Computed values

- the reaction NiCl2* → NiCl* + Cl* on Ni/Si-terminated NiSi(111) precovered with 7.8 Ni per nm², 1.16 nm² cell: rev-vdW-DF2 (remark: the barrier may be too high, as the path starts above the reactants' lowest state; the saddle has no imaginary mode on a rigid slab) Ni-Cl distance in the transition state (breaking bond) 3.72 Å, net Bader charge on the adsorbate in the transition state -1.10 e, zero-point correction to the forward barrier -0.01 eV
- InGaZnO$_{4}$ glass, reaction In-O + H2S → In-SH + H-O of one molecule with one In-O bond, at one 2.12 Å bond picked as typical, with the attacked In bonded to 5 O, and the leaving O to 4 In at angles of 90°, 99° and 117° to the bond: rev-vdW-DF2 on r2SCAN+rVV10 geometries (remark: the same calculation in r2SCAN+rVV10 missed its lab check on reaction energies; a learned potential made the glass; other bonds change too; the search is unsure in glasses with a metal; the attacked bond doesn't fully break) reaction energy (from the free gas and the empty glass, negative if favourable) 2.70 eV
- Si vacancy near the Ge/Si(001) interface with the Ge pseudomorphic, 2.1 Å into the Si from interface 1, at a site bonded to 4 Si, Fermi level at the VBM of Ge, against Si: HSE06 (remark: one site in one model; the defect moves or rebonds away from this site; not checked against measurements) formation energy (charge -1) 3.19 eV
- aqueous oxidation of the Si-H bond of SiF3-H by peracetic acid with HF, 3 further explicit waters, etchant at 1 mol/L, its parts already together, multistep oxidation: ωB97M-V/SMD//B3LYP-D4 (remark: this method missed its lab check; the change with temperature is unreliable) Gibbs energy barrier at 80 °C (largest rise from the reactants or any minimum reached first, even off the path) 83.0 kJ/mol, log10 of the Eyring rate per bond in s⁻¹ (80 °C, 1 mol/L of preassociated etchant) 0.6
- the sublimation 1/4 Mg4(OiPr)4(Me)4(s) → MgC4H10O(g), molecular crystal, space group P2/c, 2 formula units per primitive cell: rev-vdW-DF2 (remark: this method missed its lab check on differences between like compounds; this functional's sublimation energies depend on the pseudopotentials) static sublimation energy (no vibrations) 225.7 kJ/mol, sublimation enthalpy at 298 K 220.4 kJ/mol
- gallium zinc oxide (amorphous, 1 Ga per 2 Zn), O atom (bonded to 1 Ga and 3 Zn; 3.77 Å from the defect) at an O vacancy (charge +2; the missing O was bonded to 1 Ga and 2 Zn; nearest metals Zn at 2.1 Å, Zn at 2.1 Å, Ga at 2.5 Å, Zn at 2.9 Å and Zn at 3.3 Å): r2SCAN (remark: not checked against measurements; a learned potential made the glass; includes a lasting rearrangement of the glass; without the cell's charged background, about 0.2 eV higher per unit of positive charge; with the core hole its sign may differ) initial-state O 1s binding-energy shift (relative to its element's mean in the defect-free film) 0.66 eV, initial-state O 1s binding-energy shift (relative to the same atom without the defect) 0.65 eV
- β-Si3N4 (P63/m), C on Si's site next to Mg on Si's site, charge -1, spin 1/2, about C1 symmetry, nucleus: N with 2 Si at 1.68 Å and 1 Mg at 1.97 Å, 2.59 Å from the atom with the most spin: HSE06 net p spin on the atom (in its PAW sphere) 0.173 electrons
- bare monoclinic-phase HfO$_{2}$ (-111) substrate, C atom (in C3H5O2; bonded to 2 O and C) of reacted EtCOOH (split into C3H5O2 (on Hf) and H (on O)), coverage 0.76 per nm²: r2SCAN on r2SCAN+rVV10 geometries (remark: other products may be lower; less sure, as electrons probably drifted into a level that the hole pulls down) Bader charge of C (with the core hole, counting its charge) 0.48 e, adsorbate's gain of Bader electrons with the core hole (which overstates the charge transfer) 0.29
- InN, point defect Br$_{N}$: r2SCAN Bader charge of the Br atom (defect charge +2) -0.59 e
- diamond-cubic Ge (Fd-3m), Bi on Ge's site next to interstitial F, in its lowest form at each charge: r2SCAN lowest principal value of the elastic dipole (positive if it expands the crystal) (charge 0) 10.8 eV, middle principal value of the elastic dipole (positive if it expands the crystal) (charge 0) 10.8 eV, highest principal value of the elastic dipole (positive if it expands the crystal) (charge 0) 12.0 eV
- HCOO adsorbed on Ru(0001) precovered with 2.9 tmm per nm², 1.02 nm² cell, tmm: trimethylenemethane: optB88-vdW//rev-vdW-DF2 (remark: the same calculation in rev-vdW-DF2 missed its lab check on clean surfaces) formation energy (against H2O(g), CH4(g) and H2(g)) 0.82 eV, change in adsorption energy from the clean surface (positive if weaker) 0.29 eV
- amorphous SiO2 with 4.1 F per nm², C atom (bonded to 3 H and N; one of 4 alike) of intact adsorbed Mo(NtBu)2(NMe2)2, coverage 0.69 per nm²: PBEsol ΔSCF on r2SCAN+rVV10 geometries (remark: its lab check passed, but had no case like this; one small patch, and a learned potential made the glass; the surface is metastable, as it has a lower form) core-level C 1s binding energy (from the vacuum level of the adsorbate-free surface, calibrated to one measured line) 291.20 eV